First-principles data

amorphous Ga-Zn oxide (Ga:Zn = 1:1), Zn atom (with a share of the trapped electrons; neighbours O at 2.00, 2.09 and 2.10 Å; nearest metal Zn at 2.50 Å; 4.71 Å from the defect) at interstitial H (charge -1; as a hydroxyl; nearest metals Ga at 2.3 Å, Zn at 2.5 Å, Zn at 2.8 Å, Zn at 2.9 Å and Zn at 3.0 Å) by LAK ΔSCF on r2SCAN geometries (remark: not checked against measurements; a learned potential made the glass; metals trap two of the electrons, and in HSE06 such forms are almost never as stable as charge +1; includes a lasting rearrangement of the glass; without the cell's charged background, about 0.2 eV higher per unit of positive charge) → Zn 2p core-level binding energy shift relative to the Zn average in the defect-free film 0.05 eV
yttrium-doped HfO2 in the polar Pca2_1 phase, Y on 6.25% of cation sites with compensating V_O on 1.56% of O sites, (001) film with ε_xx = ε_yy = 0% in the film plane, one quasirandom Hf30Y2O63 supercell, monodomain, index 1 for the long axis, index 3 for the polarization direction relative to fluorite by DFT (r2SCAN) (remark: not checked against measurements) → stiffness tensor element c44 90 GPa, stiffness tensor element c55 81 GPa, stiffness tensor element c66 121 GPa
Cu [Fm-3m], Ru-B pair (Ru on Cu's site and interstitial B), 108-site supercell, 1.91 Å apart, sharing 4 host neighbours, B beside 5 Cu by PBEsol on rescaled r2SCAN geometries (remark: not checked against measurements; the lone B has another site of nearly the same energy) → pair binding energy (positive when binding is favorable) 0.821 eV
Si3N4/Si(001), Si atom (bonded to 4 N at 1.69 to 1.80 Å; 4.3 Å into the amorphous Si3N4 from the interface) in a stack by hybrid DFT (HSE06) (remark: one small model of the interface) → IAO atomic charge of silicon in the electronic ground state 1.46 e
Si (silicon) [Fd-3m], Si-site Pt at a full 60° dislocation, Burgers vector 1/2⟨110⟩, line along ⟨110⟩, glide plane (111), core structure: glide set, with a 5/7 ring and its core atoms paired along the line, one defect per 15.4 Å of line by HSE06 on r2SCAN geometries (remark: the same calculation in r2SCAN missed its lab check) → dislocation binding energy for a Fermi level 0.23 eV above the valence band maximum, positive if attractive 1.70 eV, dislocation binding energy for a Fermi level 0.73 eV above the valence band maximum, positive if attractive 1.82 eV
reaction dmbd* → CH3C(CH2)C(CH2)CH2* + H* on Ru/Si-terminated CsCl-type RuSi(110), dmbd: 2,3-dimethylbutadiene by harmonic transition-state theory on r2SCAN+rVV10//rev-vdW-DF2 (remark: the same calculation in rev-vdW-DF2 missed its lab check on barriers) → lg(k_fwd/s⁻¹) at 200 °C 4.7, lg(k_fwd/s⁻¹) at 300 °C 6.2, lg(k_fwd/s⁻¹) at 400 °C 7.3, log10 of the reverse reaction rate per site in s⁻¹ at unit coverages and 300 °C 10.7, log10 of the reaction probability per incident gas molecule at 300 °C 0.0
a-GaZnO (Ga:Zn = 1:2), Zn atom (bonded to 4 O at 1.91 to 2.10 Å), melt-quench model no. 2, without defects by r2SCAN with semicore states (remark: such values missed their lab check; a learned potential made the glass; the sign means little, as η is near 1) → nuclear quadrupole coupling constant C_Q of ⁶⁷Zn 22.8 MHz
ZrClBr2⁻ + Cl dissociation channel of electron attachment to an isolated ZrCl2Br2 molecule by r2SCAN-D4//ωB97X-D3(BJ) (remark: not checked against measurements; a ground state's spin is unsure) → thermochemical reaction threshold ΔE(0 K) 3.50 eV
gas-phase ion-pair formation e⁻ + SnH(vinyl) → SnH⁺ + C2H3⁻ + e⁻ by r2SCAN-D4//ωB97X-D3(BJ) (remark: not checked against measurements) → thermochemical reaction threshold ΔE(0 K) 9.53 eV
amorphous SiO2 with 4.1 OH per nm², Si atom (in Cl3Si2; bonded to Si, and to 3 O of the surface) of the adsorbed product of the step O-H* + (O)2Si(SiCl3)Cl* → (O)3Si(SiCl3)* + HCl (earlier: Si2Cl6 binds at O-H and loses Cl as HCl, then the grafted group loses Cl as HCl to another O-H; SiCl3 = trichlorosilyl), coverage 0.69 per nm² by HSE06 ΔSCF on r2SCAN+rVV10 geometries (remark: not checked against measurements; one small patch, and a learned potential made the glass; the surface is metastable, as it has a lower form; the product may have lower forms) → Si 2p3/2 BE shift (reference: Si attached to Si and 3 Cl in Si2Cl6 vapor) -0.43 eV
AlSb (aluminum antimonide) [F-43m], negative Frank partial dislocation, (111) stacking fault bounded by 1/3⟨111⟩ partials running along ⟨110⟩, minimum-energy core found, arrayed dipoles with a core-to-core spacing of 18 Å by HSE06 on r2SCAN geometries (remark: this method missed its lab check) → topmost filled level over both cores, measured from the top of the bulk valence band, at a bulk gap of 1.79 eV 0.20 eV, lowest unoccupied level relative to the bulk VBM (over both cores, bulk band gap 1.79 eV) 1.28 eV
β-silicon nitride, interstitial hafnium (Hf_i) diffusion, path: the lowest for long-range travel along one line, charge +2 by DFT (PBEsol) (remark: the supercell may bias an open shell's anisotropy; not checked against measurements) → dE_m/dε for in-plane biaxial strain, (001) plane (ε > 0 in tension) -54 meV/%, minimum strain derivative of the migration barrier over orientations, uniaxial stress along [100] (tensile strain positive) -77 meV/%, upper limit over orientations of the slope of hopping barrier versus tensile strain, uniaxial loading along [100] 35 meV/%
clean Co(0001), reaction Ru(EtCp)2 → C14H17Ru* + H* (by C-H scission; Ru(EtCp)2 = bis(ethylcyclopentadienyl)ruthenium) at a full inhibitor layer of ethanol (bound by EtOH → C2H5O* + ½ H2; 5.4 per nm²), cell footprint 1.47 nm², gas pressure set to 10 Pa by transition-state theory on r2SCAN+rVV10 (remark: not checked against measurements; a product has no bond to the surface, and might desorb; an unconfirmed saddle; the inhibitors move aside, over an unknown barrier; with estimated vibrations) → common logarithm of the rate coefficient for the reverse process (per second) at 250 °C 8.4
dangling bond on a silicon atom with two Si and one O nearest neighbors, in the vicinity of the Al2O3/Si(001) interface, 0.6 Å into the Si from interface 2, the lower (001) face of Si against Al2O3, total charge +1, reaction: Si-H + H in a bond of the channel → bare Si + H2 by r2SCAN + harmonic transition-state theory (remark: one path at one site in one model; only H's modes are counted; no tunnelling; the same calculation in HSE06 missed its lab check) → KIE (k_H/k_D) of the forward reaction at 125 °C 2.2, KIE (k_H/k_D) of the forward reaction at 400 °C 1.7, factor by which the reverse reaction is faster with hydrogen than with deuterium at 125 °C 2.3, factor by which the reverse reaction is faster with hydrogen than with deuterium at 400 °C 2.1
gas-phase dissociation LaH(vinyl)2 → LaH(vinyl) + C2H3 by B2GP-PLYP-D3(BJ)//ωB97X-D3(BJ) (remark: not checked against measurements) → bond dissociation energy (BDE) at 0 K 3.40 eV
SiH4 adsorbed on fluorinated hexagonal La2O3(0001), with 15.0 F per nm², undissociated, 0.83 molecules/nm² by RPBE-D3//r2SCAN+rVV10 (remark: not checked against measurements; one of several forms of this termination; the surface is metastable, as it has a lower form) → adsorbate binding energy E_b (more negative = stronger binding) -0.23 eV
SiN:H (amorphous, H content 20 at.%, model Si44N62H26), reaction Si-H + NH3 → Si-NH2 + H2 of one molecule with one Si-H bond, at one bond of length 1.48 Å chosen for a low saddle-point energy, nearest-neighbour distances of the attacked Si 1.48 Å (H) and 1.72, 1.73, 1.75 Å (N), leaving H coordinated to 1 Si by transition-state theory on r2SCAN+rVV10 (remark: not checked against measurements; the glass is a bond-switching model; the highest of 2 saddles; rough, as the saddle's unstable mode wasn't resolved; no tunnelling or back reaction) → decadic logarithm of the kinetic prefactor in s⁻¹ with the zero-point vibrational term at 25 °C 13.3, log10 of the rate constant in s⁻¹ from the pre-reaction complex at 400 °C 7.9, lg r at 400 °C (reaction frequency r per bond in s⁻¹, gas uptake equilibrated at 1 bar) -3.1, decadic logarithm of the kinetic prefactor in s⁻¹ with the zero-point vibrational term at 400 °C 12.8, log10 of the rate constant in s⁻¹ from the pre-reaction complex at 900 °C 9.8, lg r at 900 °C (reaction frequency r per bond in s⁻¹, gas uptake equilibrated at 1 bar) 0.1
reaction iPr-amd* → CH3CH(CH3)NC(CH3)NC(CH3)CH3* + H* on Co/Si-terminated CoSi(100), iPr-amd: N,N'-diisopropylacetamidinate by harmonic transition-state theory on r2SCAN+rVV10//rev-vdW-DF2 (remark: the same calculation in rev-vdW-DF2 missed its lab check on barriers; the slab's lower magnetic state isn't used) → lg(k_fwd/s⁻¹) at 200 °C 4.3, lg(k_fwd/s⁻¹) at 300 °C 5.7, lg(k_fwd/s⁻¹) at 400 °C 6.7, log10 of the reverse reaction rate per site in s⁻¹ at unit coverages and 300 °C 7.5
low-density a-InGaZnO4 (ρ = 5.53 g/cm³), In atom (neighbours O at 2.06, 2.19, 2.24 and 2.32 Å; H at 1.73 Å; nearest metal Zn at 2.94 Å; 1.73 Å from the defect) at an O vacancy holding one H (charge +1; as H on metal; the missing O was bonded to 3 Ga and 1 Zn; nearest metals Ga at 2.1 Å, Zn at 2.2 Å, Ga at 2.4 Å, Ga at 2.5 Å and Ga at 3.1 Å) by HSE06 on r2SCAN geometries (remark: such values missed their lab check, which had only other elements; a learned potential made the glass; the structure isn't a minimum in HSE06) → C_Q (e²qQ/h) of ¹¹⁵In -329 MHz, asymmetry η_Q of the quadrupole coupling tensor 0.61
gas-phase reaction Cu3I3 → 3 CuI by rev-vdW-DF2//PBE0-D3(BJ) (remark: not checked against measurements) → ΔH_diss at 298 K 498.8 kJ/mol
4-layer WSe2 with AbA BaB AcA CaC stacking, anion positions in capital letters, lowest atomic plane first by optB86b-vdW (remark: not checked against measurements) → vacuum-aligned VBM (upper-side vacuum) -5.091 eV, E_CBM − E_vac (top side) -3.991 eV
clean Rh(111), reacted N2O (split into N2 (on Rh) and O (on Rh)), adsorbate coverage of 1.01 per nm² by r2SCAN on r2SCAN+rVV10 geometries (remark: other products may be lower) → work function with the adsorbate present 5.30 eV
single Cd atom adsorbed on unsupported monolayer h-BN with an O-substituted B vacancy (3 rim sites occupied by O) by RPBE on r2SCAN+rVV10 geometries (remark: not checked against measurements) → activation energy for penetration of the sheet from the site where it lands 4.86 eV
gaseous TaF5(SMe2), name: (dimethyl sulfide)pentafluorotantalum by ωB97M-V without VV10//ωB97X-D3(BJ) → dipole moment μ 5.13 D
H abstraction from Si2H6* forming SiH3SiH2* and H* on Ru(0001) functionalized with 1.9 acac per nm², 1.59 nm² cell, acac: acetylacetonate by harmonic transition-state theory on r2SCAN+rVV10//rev-vdW-DF2 (remark: the same calculation in rev-vdW-DF2 missed its lab check on clean surfaces' barriers; an adsorbate has partly split; an adsorbed state may be short-lived) → log10 of the reverse reaction rate per site in s⁻¹ at unit coverages and 300 °C 11.6
the reaction SiH3OC(CH3)(CHC(CH3)(O))* → acac* + SiH3* on Si-terminated IrSi(011) (axes b < a < c), acac: acetylacetonate by optB88-vdW//rev-vdW-DF2 (remark: the same calculation in rev-vdW-DF2 missed its lab check; the path may rise further; it probably has a faster way to split; only an estimate, as no saddle converged; further bonds break past the saddle) → TS energy vs. gas-phase reactant -0.72 eV
Cu2O(100) with 5.6 bridging OH per nm² (a model of copper's native oxide), tricarbonyl(trimethylenemethane)ruthenium adsorbed on a full inhibitor layer of butylphosphonic acid (bound by BuPO3H2 + OH* → PC4H10O3* + H2O; 5.6 per nm²), 1.43 nm² cell, gas at 10 Pa by transition-state theory on HSE06-D3(BJ)//r2SCAN+rVV10 (remark: not checked against measurements; with estimated vibrations) → base-10 logarithm of the equilibrium fractional coverage of the intact adsorbate at 250 °C, without reactions -10.9
freestanding ZrO2 membrane with (100) faces and 6 cation layers, derived from the cubic Fm-3m polymorph, bare surfaces, constrained to its original symmetry by one-shot HSE06 on r2SCAN+rVV10 orbitals and geometries (remark: not checked against measurements) → ΔE_bulk of the parent phase relative to the m-phase (P21/c) 174.4 meV per cation
gas-phase ion-pair formation e⁻ + InCl3(OMe2) → InCl2(OMe2)⁺ + Cl⁻ + e⁻ by B2GP-PLYP-D3(BJ)//ωB97X-D3(BJ) (remark: not checked against measurements) → thermochemical reaction threshold ΔE(0 K) 7.32 eV
hydroxylated α-Al2O3(0001) (15.3 bridging OH/nm²), Ga atom (bonded to 3 Cl, and to O of the surface) of intact adsorbed GaCl3, adsorbate coverage of 0.73 per nm² by r2SCAN+rVV10 → shortest Ga–Cl bond length 2.17 Å, length of the longest gallium–chlorine bond 2.19 Å, distance from adsorbate Ga to the bonded surface O atom 1.91 Å, height h above the top non-H atom of the adsorbate-free slab 2.1 Å
CaCu5 [P6/mmm], (0001) top surface, current in that plane and perpendicular to [11-20], single crystal with fully diffuse surfaces by r2SCAN + a Boltzmann size-effect model (remark: not checked against measurements; its bulk resistivity comes from a calculation that missed its lab check) → line resistivity at 295 K (5 nm CD, aspect ratio 1) 31.0 μΩ cm, line resistivity at 295 K (10 nm CD, aspect ratio 1) 19.4 μΩ cm, line resistivity at 295 K (20 nm CD, aspect ratio 1) 13.2 μΩ cm
pristine (100) surface of TiN, reaction [C4H9S]* + MoF6 → F* + [C4H9S]MoF5* at a full inhibitor layer of butanethiol (bound by BuSH → C4H9S* + ½ H2; 5.6 per nm²), 1.78 nm² of surface per supercell by rev-vdW-DF2//r2SCAN+rVV10 (remark: not checked against measurements; in the adsorbed product the ligand only bridges to the surface; other bonds change too; the reference layer relaxed to a lower form) → reaction energy from the separated reactants to the adsorbed products -0.45 eV